Within DFT-r2SCAN, ScMg2Ni in Pmmm is found to have a formation energy per atom of -0.24 eV per atom.